Computed values

monoclinic ZrO2 [P21/c], Ru on Zr's site, charge -3, spin 1/2, about C1 symmetry, nucleus: Ru with 4 O at 1.98 to 2.13 Å and 2 Zr at 2.68 to 2.79 Å, part of the defect and with the most spin by DD-PBE0 on HSE06 geometries (remark: not checked against measurements; this charge is never the stable one) => quadrupole coupling eQVzz/h of ¹⁰¹Ru 124 MHz
stepped Au(100) surface with a single Ir adatom at a close-packed step by RPBE (remark: the same calculation in r2SCAN+rVV10 missed its lab check on barriers; the adatom is metastable, as it's lower once it enters or rearranges the surface; it may sink or react before it hops; functionals disagree on its spin) => hopping barrier on the upper terrace 1.327 eV, hopping barrier along the step's foot 0.541 eV, barrier for descending the step by a hop, from its upper edge 1.455 eV, Ehrlich-Schwoebel barrier by a hop (descent saddle less terrace saddle) 0.061 eV, barrier for descending the step by exchange, from its upper edge 0.113 eV, Ehrlich-Schwoebel barrier by exchange (descent saddle less terrace saddle) -1.281 eV
amorphous WO3, reaction W-O + H2 → W-H + H-O of one molecule with one W-O bond, at one 1.7 Å bond picked for a low product, with the attacked W bonded to 4 O, and the leaving O to 1 W by PBE0-D3(BJ) on r2SCAN+rVV10 geometries (remark: barely checked against measurements; a learned potential made the glass; its cells are open ones, with large voids; probably about 0.2 eV too low, to judge by coupled cluster on molecules; the search is unsure in glasses with a metal; reducing the cations instead may be far more favourable; the attacked bond doesn't fully break) => transition-state energy (relative to the free gas and the empty glass) 1.28 eV, activation barrier (from the molecule's lowest state beside the bond) 1.40 eV
Ge(100)-(2×1), with one H on each dimer atom, etch step (*Ge)2Ge(OH)2 + H2O(g) + H2O(g) → (*Ge)Ge(OH)3 + *GeH + H2O(g) (H2O breaking the Ge-Ge back bond, with a second H2O as the proton's relay; once the site has reacted with 1 H2O), 1.28 nm² cell by rev-vdW-DF2//r2SCAN+rVV10 (remark: r2SCAN+rVV10 missed its lab check on barriers) => activation barrier (from the adsorbed state) 2.17 eV, transition-state energy (relative to the separated reactants) 1.16 eV, reverse barrier (from the adsorbed products) 1.19 eV
unimolecular gas-phase decomposition of Cr(CO)5(PF3) to Cr(CO)4(PF3) + CO by PBE0-D3(BJ)//ωB97X-D3(BJ) (remark: not checked against measurements) => bond dissociation energy at 0 K 1.95 eV
GaN, defect pair of a Ca substitutional on Ga and a Cd substitutional on Ga, most stable configuration of each charge state by HSE06 (remark: the spin is unsure; not checked against measurements) => lowest principal value of the elastic dipole (positive if it expands the crystal) (charge +1, Fermi level at the valence band top) 20.5 eV, middle principal value of the elastic dipole (positive if it expands the crystal) (charge +1, Fermi level at the valence band top) 24.4 eV, highest principal value of the elastic dipole (positive if it expands the crystal) (charge +1, Fermi level at the valence band top) 30.6 eV
wurtzite AlN co-doped with Zn (16.7% of cation sites) and Si (16.7% of cation sites), (0001) thin film, +3% epitaxial strain, one Al32Zn8Si8N48 SQS supercell, lowest unconstrained path found for ferroelectric switching of 48 f.u. by LDA (remark: not checked against measurements) => switching barrier 78.0 meV per formula unit
isolated W adatom on Cu(100) with 25% Ir in the top layer by r2SCAN+rVV10 (remark: this method missed its lab check on metal adatoms; a lower site may have been missed; probably depends on the cell's size; the added element's arrangement is assumed; one such structure, met by chance) => adsorption energy from the free atom, once it has entered or rearranged the surface -7.154 eV
W(110) (clean surface), N atom (bonded to C and N, and to 2 W of the surface) of intact adsorbed benzotriazole, at a coverage of 0.88/nm² by r2SCAN on r2SCAN+rVV10 geometries => Bader charge of N (ground state) -0.88 e, Bader charge of N (with the core hole, counting its charge) -0.92 e, adsorbate's gain of Bader electrons with the core hole (which overstates the charge transfer) 0.83
outward diffusion of B at the Si/Ti-terminated C54-TiSi2(131) surface, axes a < b < c, 1.4 B atoms/nm², from its most stable site 2.15 to 4.3 Å deep to that up to 2.15 Å deep by BEEF-vdW + harmonic transition-state theory on rescaled rev-vdW-DF2 geometries and vibrations (remark: not checked against measurements; the saddle leads to a state with a displaced host atom) => log10 of the rate constant in s⁻¹ (200 °C) 7.0, log10 of the rate constant in s⁻¹ (300 °C) 8.0, log10 of the rate constant in s⁻¹ (400 °C) 8.8
beta-Si3N4, Pt substitutional on Si, charge state -2 by r2SCAN (remark: the ground state's spin is unsure) => Bader charge of N (one atom 3.3 Å from the defect's centre) -2.32 e, Bader charge of Si (one atom 3.4 Å from the defect's centre) 3.08 e
the reaction SiFI3* → SiI3* + F* on Si-terminated Mo5Si3(110) by harmonic transition-state theory on optB88-vdW//rev-vdW-DF2 (remark: the same calculation in rev-vdW-DF2 missed its lab check on barriers; the path may rise further; only an estimate, as no saddle converged; further bonds break past the saddle) => log10 of the forward rate constant in s⁻¹ (200 °C) 12.0, log10 of the forward rate constant in s⁻¹ (300 °C) 12.1, log10 of the forward rate constant in s⁻¹ (400 °C) 12.1, log10 of the backward rate constant in s⁻¹ (300 °C, per site at unit coverages) 3.0, log10 of the reaction probability per collision from the gas (300 °C) 0.0
Nb in fcc Ir at the Σ = 11 symmetric tilt boundary, GB plane (113), rotation axis [1-10], solute on the roomiest Ir site, 0.86 nm² of boundary per solute atom by r2SCAN (remark: this method missed its lab check) => segregation energy from a substitutional site in bulk Ir (negative if bound) -0.09 eV
hydroxylated α-Al2O3(0001) slab carrying 15.3 bridging OH groups per square nanometer of surface, Cl atom (bonded to Al; accepting an H bond from O; Cl-Al 2.15 Å; one of 2 alike) of intact adsorbed Al2Cl6, at a coverage of 0.73/nm² by HSE06 ΔSCF on r2SCAN+rVV10 geometries (remark: its lab check passed, but had no case like this; partly dissociated, with a bond stretched by over 18%) => core-level Cl 2p3/2 binding energy (from the vacuum level of the adsorbate-free surface, calibrated to one measured line) 202.69 eV
antipolar Pbca polymorph of Hf0.5Zr0.5O2 co-substituted with aluminum (6.25% of metal sites) and titanium (3.12% of metal sites) and compensated by oxygen vacancies (1.56% of oxygen sites), zero stress, one Zr15Hf14Al2TiO63 special quasirandom structure (SQS) by PBEsol (remark: not checked against measurements) => calculated band gap (counting any defect levels) 3.1 eV
unmodified rhodium (111), ordered monolayer of the carboxylic acid C7HF5O2 (R-COOH → RCOO* + ½ H2, R = pentafluorophenyl) by r2SCAN+rVV10 on rev-vdW-DF2 geometries (remark: this kind of calculation missed its lab check) => packing density with the lowest energy per molecule (out of 2.68, 3.22 and 4.02) 4.02 molecules/nm²
gas-phase reaction Ru(CH2CHCH2)2(COD) + Al(CH3)3 → Ru(CH2CHCH2)(CH3)(COD) + Al(CH2CHCH2)(CH3)2, cod: 1,5-cyclooctadiene by PBE0-D3(BJ)//ωB97X-D3(BJ) (remark: not checked against measurements; part of the path wasn't followed, so the barrier may be higher) => transition-state enthalpy at 298 K (relative to the separated reactants, singlet path, step 1 of 2) 101.1 kJ/mol
unmodified silver (111), ordered monolayer of the alkyne C10H18 (R-C≡CH → RCC* + ½ H2, R = octyl), coverage 3.97 molecules nm⁻², 2 per surface cell by r2SCAN+rVV10 on rev-vdW-DF2 geometries (remark: not checked against measurements) => reaction energy per molecule (from the uncoated surface and the gas, negative if favourable) -0.82 eV, work function of the uncoated surface 4.55 eV
a-HfO2 with F coverage of 6.7 nm⁻², F atom (bonded to Xe, and to Hf of the surface) of intact adsorbed XeF2, at a coverage of 0.84/nm² by r2SCAN on r2SCAN+rVV10 geometries (remark: one small patch, and a learned potential made the glass; the surface is metastable, as it has a lower form; at best metastable, as a reacted form is lower) => Bader charge of F (ground state) -0.65 e
Ru(C2H4)F4 adsorbed on Al/Ru-terminated RuAl(110) by rev-vdW-DF2 (remark: some starts fell apart, so it may be short-lived) => shortest bond from adsorbate Ru to surface Ru 2.46 Å, shortest bond from adsorbate F to surface Al 1.82 Å, Ru-C bond length within the adsorbate 2.27 Å, C-C bond length within the adsorbate 1.38 Å, longest Ru-F bond length within the adsorbate 2.14 Å
gas-phase transition state for the protolysis WOCl4 + CH3CH(CH3)OH → WO(CH3CH(CH3)O)Cl3 + HCl, S = 0 pathway by ωB97X-D3(BJ) => magnitude of the imaginary frequency 879 cm-1, total Hirshfeld charge on the first reactant's atoms -0.14 e
2-QL In2Te3 film (α-In2Se3 prototype) with AbBcA–BaCcB stacking and an octahedral–octahedral interface, stacking listed bottom to top, anions in uppercase by r2SCAN+rVV10 (remark: not checked against measurements; a layer's own planes slip at some shifts, so it may keep its form only by symmetry) => interlayer spacing between the facing atomic planes 3.238 Å, electrostatic potential step (vacuum above minus below) 50.5 mV, interlayer shear mode of rigid layers 11.2 cm-1, interlayer breathing mode of rigid layers 17.9 cm-1, mean electrostatic potential at the upper layer's atoms minus the lower's 50.0 mV, electron transfer from the lower layer to the upper -1.26 ×10¹² cm⁻²
2H-MoTe2 [P63/mmc], I on Te's site, with the pure elements as reservoirs by HSE06 (remark: not checked against measurements) => formation energy with Fermi level in mid gap 0.95 eV, most stable charge with Fermi level in mid gap 1 e, formation energy with Fermi level at valence band top (charge +1) 0.34 eV, formation energy with Fermi level at valence band top (charge 0) 1.12 eV, formation energy with Fermi level at valence band top (charge -1) 2.19 eV
bixbyite In2O3, Ru substitutional on In, 6-coordinate In site, mean In–O bond length 2.18 Å, spin-only moments 2 μB (charge +1) and 1 μB (charge 0) by r2SCAN (remark: one charge would lose its carrier to a band) => mass-weighted displacement ΔQ between the charge states (+1/0) 1.25 amu^½ Å, largest displacement of an atom between the charge states (+1/0) 0.10 Å
Ru(0001) (clean), band of the C-H stretch of CH bonded to two C and Ru (4 modes per cell) at the reacting site before the step C5H5* + H* → CpH (earlier: CpH dissociates at a bond to H), in-plane cell area of 1.0 nm² by r2SCAN+rVV10 (remark: such values missed their lab check in r2SCAN+rVV10) => harmonic wavenumber (intensity-weighted mean) 3169 cm-1, anharmonic wavenumber (Morse estimate) 3039 cm-1, harmonic wavenumber with D in place of H 2343 cm-1
fluorine substituting for oxygen in amorphous indium gallium zinc oxide (In:Ga:Zn = 5:1:3) by DD-PBE0 (remark: a learned potential made the glass; not checked against measurements; the sites that gave a value needn't be typical) => standard deviation over sites of the reaction energy of filling the O vacancy (from ½F2, charge 0 when empty and +1 when filled, Fermi level at the conduction band minimum) 0.45 eV, standard deviation over sites of the reaction energy of filling the O vacancy (from ½F2, charge +2 when empty and +1 when filled, Fermi level at the conduction band minimum) 0.36 eV
reaction AlH(CH3)2* → Al(CH3)2* + H* on Al/Ni-terminated NiAl(110) precovered with 3.0 (EtCp) per nm², in-plane cell area 1.64 nm² by harmonic transition-state theory on r2SCAN+rVV10//rev-vdW-DF2 (remark: the same calculation in rev-vdW-DF2 missed its lab check on clean surfaces' barriers; the layer rearranges into a higher form than its reference, and a lower one may exist) => log10 of the forward rate constant in s⁻¹ (200 °C) 11.4, log10 of the forward rate constant in s⁻¹ (300 °C) 11.7, log10 of the forward rate constant in s⁻¹ (400 °C) 12.0, log10 of the backward rate constant in s⁻¹ (300 °C, per site at unit coverages) 11.7
single Nb adatom at an A step (with a square microfacet) of Os(0001) by transition-state theory on r2SCAN+rVV10 (remark: this method missed its lab check on barriers) => rate per path of hopping along the step's foot (25 °C) 7.7e-07 s⁻¹, rate per path of hopping along the step's foot (100 °C) 0.0046 s⁻¹, rate per path of hopping along the step's foot (250 °C) 91 s⁻¹, rate per path of hopping along the step's foot (400 °C) 22000 s⁻¹
4H-SiC, Ir substitutional on Si, 4H polytype, charge -2, spin 3/2, on the hexagonal site of Si, about C3v symmetry, nucleus: C with 4 Si at 1.88 to 1.90 Å, 4.77 Å from the atom with the most spin, mean of 3 alike by r2SCAN on HSE06 geometries => net spin on the atom (in its Voronoi cell) 0.022 electrons
hafnon (HfSiO4), defect pair of Si on the Hf site and Si on the Hf site, net charge +2, spin quantum number 1, approx. C1 local symmetry by PBEsol on HSE06 geometries => net spin on all the Hf atoms -0.02 electrons, net spin on all the O atoms 2.04 electrons, net spin on all the Si atoms -0.01 electrons
amorphous gallium zinc oxide with an atomic Ga:Zn ratio of 1:1, Ga atom (bonded to 4 O; 3.67 Å from the defect) at interstitial H (charge -1; as a hydroxyl; nearest metals Ga at 2.5 Å, Ga at 2.6 Å, Zn at 2.6 Å, Zn at 2.9 Å and Zn at 3.4 Å) by LAK on r2SCAN geometries (remark: such values missed their lab check; a learned potential made the glass; metals trap two of the electrons; includes a lasting rearrangement of the glass) => quadrupole coupling C_Q of ⁷¹Ga 16.2 MHz
a-InGaZnO4 (low density, 5.24 g/cc), O atom (neighbours Ga at 1.82 Å (which has 4 O), Zn at 1.88 Å (4 O), In at 2.16 Å (5 O)), pristine structure from quench run 7, 1 eV line broadening, absolute energy scale set by the measured peak of ZnO by LAK with a full core hole on r2SCAN geometries (remark: not checked against measurements; a learned potential made the glass) => peak cross-section of the O K-edge absorption (1st of 4 peaks) 1.21 Mb, peak cross-section of the O K-edge absorption (2nd of 4 peaks) 0.53 Mb, peak cross-section of the O K-edge absorption (3rd of 4 peaks) 0.81 Mb, peak cross-section of the O K-edge absorption (4th of 4 peaks) 0.40 Mb